TASK predicts that hcp Zn (P63/mmc) (remark: not checked against measurements) has a product ρλ of resistivity and mean free path (constant mean free path, along a) of 10.7 ×10⁻¹⁶ Ω m², a product ρλ of resistivity and mean free path (constant mean free path, along c) of 8.08 ×10⁻¹⁶ Ω m² and a product ρλ of resistivity and mean free path (constant mean free path, averaged over directions) of 9.65 ×10⁻¹⁶ Ω m².
LAK predicts that Heusler AlScNi$_{2}$ (remark: not checked against measurements) has a product ρλ of resistivity and mean free path (constant mean free path) of 9.06 ×10⁻¹⁶ Ω m².
r2SCAN meta-GGA predicts that hexagonal Laves phase Os$_{2}$La (geometry optimized at the r²SCAN level) has a product ρλ of resistivity and mean free path (constant mean free path, along a) of 11.8 ×10⁻¹⁶ Ω m², a product ρλ of resistivity and mean free path (constant mean free path, along c) of 13.3 ×10⁻¹⁶ Ω m² and a product ρλ of resistivity and mean free path (constant mean free path, from the conductivity's mean over directions) of 12.2 ×10⁻¹⁶ Ω m².
r2SCAN meta-GGA predicts that metallic lithium (#229) (geometry optimized at the r²SCAN level) has a product ρλ of resistivity and mean free path (constant mean free path) of 9.67 ×10⁻¹⁶ Ω m².
r2SCAN meta-GGA gives In (I4/mmm) (r2SCAN structure) a product ρλ of resistivity and mean free path (constant mean free path, along a) of 7.54 ×10⁻¹⁶ Ω m², a product ρλ of resistivity and mean free path (constant mean free path, along c) of 7.08 ×10⁻¹⁶ Ω m² and a product ρλ of resistivity and mean free path (constant mean free path, from the conductivity's mean over directions) of 7.38 ×10⁻¹⁶ Ω m².
LAK predicts that Ga$_{2}$Mg (#194) (geometry optimized at the r²SCAN level) has a product ρλ of resistivity and mean free path (constant mean free path, along a) of 15.7 ×10⁻¹⁶ Ω m², a product ρλ of resistivity and mean free path (constant mean free path, along c) of 22.8 ×10⁻¹⁶ Ω m² and a product ρλ of resistivity and mean free path (constant mean free path, from the conductivity's mean over directions) of 17.5 ×10⁻¹⁶ Ω m².
r2SCAN meta-GGA predicts that MoZrP (#189) (geometry optimized at the r²SCAN level) has a product ρλ of resistivity and mean free path (constant mean free path, along a) of 38.3 ×10⁻¹⁶ Ω m², a product ρλ of resistivity and mean free path (constant mean free path, along c) of 17.8 ×10⁻¹⁶ Ω m² and a product ρλ of resistivity and mean free path (constant mean free path, from the conductivity's mean over directions) of 27.6 ×10⁻¹⁶ Ω m².
r2SCAN meta-GGA predicts that LaAlSi2 (P-3m1) (r2SCAN structure) has a product ρλ of resistivity and mean free path (constant mean free path, along a) of 16.8 ×10⁻¹⁶ Ω m², a product ρλ of resistivity and mean free path (constant mean free path, along c) of 135 ×10⁻¹⁶ Ω m² and a product ρλ of resistivity and mean free path (constant mean free path, from the conductivity's mean over directions) of 23.8 ×10⁻¹⁶ Ω m².
LAK predicts that Cu$_{2}$LaSi$_{2}$ (#139) (geometry optimized at the r²SCAN level) has a product ρλ of resistivity and mean free path (constant mean free path, along a) of 16.5 ×10⁻¹⁶ Ω m², a product ρλ of resistivity and mean free path (constant mean free path, along c) of 13.9 ×10⁻¹⁶ Ω m² and a product ρλ of resistivity and mean free path (constant mean free path, from the conductivity's mean over directions) of 15.5 ×10⁻¹⁶ Ω m².
r2SCAN + SOC predicts that NiMoP$_{8}$ (#163) (geometry optimized at the r²SCAN level) has a product ρλ of resistivity and mean free path (constant mean free path, along a) of 103 ×10⁻¹⁶ Ω m², a product ρλ of resistivity and mean free path (constant mean free path, along c) of 60.0 ×10⁻¹⁶ Ω m² and a product ρλ of resistivity and mean free path (constant mean free path, from the conductivity's mean over directions) of 83.0 ×10⁻¹⁶ Ω m².
LAK gives In$_{4}$Sr (#12) (r2SCAN-relaxed structure, b < c < a) a product ρλ of resistivity and mean free path (constant mean free path, from the conductivity's mean over directions) of 26.1 ×10⁻¹⁶ Ω m².
r2SCAN meta-GGA predicts that Pb$_{2}$Pd$_{3}$Te$_{2}$ (#59) (relaxed using the r2SCAN functional, a the shortest axis and b the longest) has a product ρλ of resistivity and mean free path (constant mean free path, along a) of 30.3 ×10⁻¹⁶ Ω m², a product ρλ of resistivity and mean free path (constant mean free path, along b) of 27.9 ×10⁻¹⁶ Ω m², a product ρλ of resistivity and mean free path (constant mean free path, along c) of 52.1 ×10⁻¹⁶ Ω m² and a product ρλ of resistivity and mean free path (constant mean free path, from the conductivity's mean over directions) of 34.1 ×10⁻¹⁶ Ω m².
LAK gives TaMo2B2 (P4/mbm) (r2SCAN structure) a product ρλ of resistivity and mean free path (constant mean free path, along a) of 10.4 ×10⁻¹⁶ Ω m², a product ρλ of resistivity and mean free path (constant mean free path, along c) of 10.5 ×10⁻¹⁶ Ω m² and a product ρλ of resistivity and mean free path (constant mean free path, from the conductivity's mean over directions) of 10.4 ×10⁻¹⁶ Ω m².
HSE06 hybrid DFT gives ReTiSi (#189) (geometry optimized at the r²SCAN level) a product ρλ of resistivity and mean free path (constant mean free path, along a) of 59.5 ×10⁻¹⁶ Ω m², a product ρλ of resistivity and mean free path (constant mean free path, along c) of 20.7 ×10⁻¹⁶ Ω m² and a product ρλ of resistivity and mean free path (constant mean free path, from the conductivity's mean over directions) of 36.6 ×10⁻¹⁶ Ω m².
LAK predicts that Au$_{2}$Y (#139) (remark: not checked against measurements) has a product ρλ of resistivity and mean free path (constant mean free path, along a) of 17.3 ×10⁻¹⁶ Ω m², a product ρλ of resistivity and mean free path (constant mean free path, along c) of 13.1 ×10⁻¹⁶ Ω m² and a product ρλ of resistivity and mean free path (constant mean free path, averaged over directions) of 15.6 ×10⁻¹⁶ Ω m².
r2SCAN meta-GGA gives AlCu$_{4}$ (#198) (geometry optimized at the r²SCAN level) a product ρλ of resistivity and mean free path (constant mean free path) of 17.8 ×10⁻¹⁶ Ω m².
r2SCAN meta-GGA gives LiC$_{6}$ (#191) (remark: not checked against measurements) a product ρλ of resistivity and mean free path (constant mean free path, along a) of 9.38 ×10⁻¹⁶ Ω m², a product ρλ of resistivity and mean free path (constant mean free path, along c) of 40.6 ×10⁻¹⁶ Ω m² and a product ρλ of resistivity and mean free path (constant mean free path, averaged over directions) of 12.6 ×10⁻¹⁶ Ω m².
r2SCAN + SOC gives Y5Si3C (P63/mcm) (r2SCAN structure) a product ρλ of resistivity and mean free path (constant mean free path, along a) of 65.0 ×10⁻¹⁶ Ω m², a product ρλ of resistivity and mean free path (constant mean free path, along c) of 14.8 ×10⁻¹⁶ Ω m² and a product ρλ of resistivity and mean free path (constant mean free path, from the conductivity's mean over directions) of 30.6 ×10⁻¹⁶ Ω m².
r2SCAN meta-GGA gives Ta2CrB2 (P4/mbm) (r2SCAN structure) a product ρλ of resistivity and mean free path (constant mean free path, along a) of 34.7 ×10⁻¹⁶ Ω m², a product ρλ of resistivity and mean free path (constant mean free path, along c) of 21.5 ×10⁻¹⁶ Ω m² and a product ρλ of resistivity and mean free path (constant mean free path, from the conductivity's mean over directions) of 28.8 ×10⁻¹⁶ Ω m².
LAK predicts that Hf$_{3}$P$_{2}$ (#62) (r2SCAN-relaxed structure, b < c < a) has a product ρλ of resistivity and mean free path (constant mean free path, along a) of 28.4 ×10⁻¹⁶ Ω m², a product ρλ of resistivity and mean free path (constant mean free path, along b) of 29.8 ×10⁻¹⁶ Ω m², a product ρλ of resistivity and mean free path (constant mean free path, along c) of 26.6 ×10⁻¹⁶ Ω m² and a product ρλ of resistivity and mean free path (constant mean free path, from the conductivity's mean over directions) of 28.2 ×10⁻¹⁶ Ω m².
HSE06 hybrid DFT gives Rb2Au3 (Immm) (r2SCAN structure, axes a < b < c) a product ρλ of resistivity and mean free path (constant mean free path, along a) of 23.7 ×10⁻¹⁶ Ω m², a product ρλ of resistivity and mean free path (constant mean free path, along b) of 23.1 ×10⁻¹⁶ Ω m², a product ρλ of resistivity and mean free path (constant mean free path, along c) of 74.1 ×10⁻¹⁶ Ω m² and a product ρλ of resistivity and mean free path (constant mean free path, from the conductivity's mean over directions) of 30.3 ×10⁻¹⁶ Ω m².
r2SCAN + SOC predicts that ε-SnCu$_{3}$ (#59) (with b the longer of the a and b axes) (remark: not checked against measurements) has a product ρλ of resistivity and mean free path (constant mean free path, along a) of 9.52 ×10⁻¹⁶ Ω m², a product ρλ of resistivity and mean free path (constant mean free path, along b) of 9.54 ×10⁻¹⁶ Ω m², a product ρλ of resistivity and mean free path (constant mean free path, along c) of 10.3 ×10⁻¹⁶ Ω m² and a product ρλ of resistivity and mean free path (constant mean free path, averaged over directions) of 9.79 ×10⁻¹⁶ Ω m².
HSE06 hybrid DFT predicts that η2-AlCu (r2SCAN-relaxed structure, b < c < a) has a product ρλ of resistivity and mean free path (constant mean free path, from the conductivity's mean over directions) of 12.2 ×10⁻¹⁶ Ω m².
HSE06 hybrid DFT predicts that Pb$_{3}$Zr$_{5}$Si (#193) (geometry optimized at the r²SCAN level) has a product ρλ of resistivity and mean free path (constant mean free path, along a) of 29.2 ×10⁻¹⁶ Ω m², a product ρλ of resistivity and mean free path (constant mean free path, along c) of 16.1 ×10⁻¹⁶ Ω m² and a product ρλ of resistivity and mean free path (constant mean free path, from the conductivity's mean over directions) of 23.0 ×10⁻¹⁶ Ω m².
r2SCAN meta-GGA predicts that SnNi$_{2}$Hf$_{2}$ (#127) (geometry optimized at the r²SCAN level) has a product ρλ of resistivity and mean free path (constant mean free path, along a) of 39.1 ×10⁻¹⁶ Ω m², a product ρλ of resistivity and mean free path (constant mean free path, along c) of 8.01 ×10⁻¹⁶ Ω m² and a product ρλ of resistivity and mean free path (constant mean free path, from the conductivity's mean over directions) of 17.0 ×10⁻¹⁶ Ω m².
HSE06 hybrid DFT gives Pt$_{8}$Ti (#139) (remark: not checked against measurements; this method has a lower state, which isn't used) a product ρλ of resistivity and mean free path (constant mean free path, along a) of 8.16 ×10⁻¹⁶ Ω m², a product ρλ of resistivity and mean free path (constant mean free path, along c) of 7.16 ×10⁻¹⁶ Ω m² and a product ρλ of resistivity and mean free path (constant mean free path, averaged over directions) of 7.79 ×10⁻¹⁶ Ω m².
r2SCAN meta-GGA predicts that YAuGe (P63mc) (r2SCAN structure) has a product ρλ of resistivity and mean free path (constant mean free path, along a) of 108 ×10⁻¹⁶ Ω m², a product ρλ of resistivity and mean free path (constant mean free path, along c) of 277 ×10⁻¹⁶ Ω m² and a product ρλ of resistivity and mean free path (constant mean free path, from the conductivity's mean over directions) of 136 ×10⁻¹⁶ Ω m².
DFT (PBEsol) predicts that orthorhombic tungsten diphosphide (relaxed using the r2SCAN functional, a the shortest axis and b the longest) has a product ρλ of resistivity and mean free path (constant mean free path, along a) of 36.0 ×10⁻¹⁶ Ω m², a product ρλ of resistivity and mean free path (constant mean free path, along b) of 70.9 ×10⁻¹⁶ Ω m², a product ρλ of resistivity and mean free path (constant mean free path, along c) of 29.8 ×10⁻¹⁶ Ω m² and a product ρλ of resistivity and mean free path (constant mean free path, from the conductivity's mean over directions) of 39.8 ×10⁻¹⁶ Ω m².
HSE06 hybrid DFT predicts that CuMg$_{2}$ (#70) (crystal structure from r²SCAN, cell edges a, b, c in order of increasing length) has a product ρλ of resistivity and mean free path (constant mean free path, along a) of 11.9 ×10⁻¹⁶ Ω m², a product ρλ of resistivity and mean free path (constant mean free path, along b) of 14.2 ×10⁻¹⁶ Ω m², a product ρλ of resistivity and mean free path (constant mean free path, along c) of 16.8 ×10⁻¹⁶ Ω m² and a product ρλ of resistivity and mean free path (constant mean free path, from the conductivity's mean over directions) of 14.0 ×10⁻¹⁶ Ω m².
r2SCAN meta-GGA gives elemental silver (#225) (remark: not checked against measurements) a product ρλ of resistivity and mean free path (constant mean free path) of 8.51 ×10⁻¹⁶ Ω m².
DFT (PBEsol) predicts that ThCr2Si2-type Ru$_{2}$BaAs$_{2}$ (#139) (geometry optimized at the r²SCAN level) has a product ρλ of resistivity and mean free path (constant mean free path, along a) of 24.2 ×10⁻¹⁶ Ω m², a product ρλ of resistivity and mean free path (constant mean free path, along c) of 35.3 ×10⁻¹⁶ Ω m² and a product ρλ of resistivity and mean free path (constant mean free path, from the conductivity's mean over directions) of 27.0 ×10⁻¹⁶ Ω m².
HSE06 hybrid DFT predicts that Al$_{5}$Ba$_{3}$ (#194) (geometry optimized at the r²SCAN level) has a product ρλ of resistivity and mean free path (constant mean free path, along a) of 40.2 ×10⁻¹⁶ Ω m², a product ρλ of resistivity and mean free path (constant mean free path, along c) of 25.3 ×10⁻¹⁶ Ω m² and a product ρλ of resistivity and mean free path (constant mean free path, from the conductivity's mean over directions) of 33.6 ×10⁻¹⁶ Ω m².